{"formula": "Rh(100) with adsorbed CH3CCH", "xc": "r2SCAN+rVV10//rev-vdW-DF2", "remark": "the same calculation in rev-vdW-DF2 missed its lab check on binding energies", "harmonic free energy of adsorption at 10 Pa (200 °C) [eV]": -2.34, "harmonic free energy of adsorption at 10 Pa (300 °C) [eV]": -2.07, "harmonic free energy of adsorption at 10 Pa (400 °C) [eV]": -1.81}
{"formula": "AlCl2I adsorbate on Al/Cu-terminated θ-phase CuAl2(101)", "xc": "optB88-vdW//rev-vdW-DF2", "remark": "the same calculation in rev-vdW-DF2 missed its lab check on binding energies", "harmonic free energy of adsorption at 10 Pa (200 °C) [eV]": -0.43, "harmonic free energy of adsorption at 10 Pa (300 °C) [eV]": -0.18, "harmonic free energy of adsorption at 10 Pa (400 °C) [eV]": 0.08}
{"formula": "Zr(CH3O)(MeCp)2(CH3) adsorbed on Al-terminated D023-ZrAl3(110)", "xc": "optB88-vdW//rev-vdW-DF2", "remark": "the same calculation in rev-vdW-DF2 missed its lab check on binding energies", "harmonic free energy of adsorption at 10 Pa (200 °C) [eV]": 0.14, "harmonic free energy of adsorption at 10 Pa (300 °C) [eV]": 0.47, "harmonic free energy of adsorption at 10 Pa (400 °C) [eV]": 0.79}
{"formula": "Hdmap adsorbed on Al-terminated Ni2Al3(10-11)", "case": "Hdmap: 1-dimethylamino-2-propanol", "xc": "rev-vdW-DF2", "remark": "this method missed its lab check on binding energies", "harmonic free energy of adsorption at 10 Pa (200 °C) [eV]": 0.10, "harmonic free energy of adsorption at 10 Pa (300 °C) [eV]": 0.39, "harmonic free energy of adsorption at 10 Pa (400 °C) [eV]": 0.68}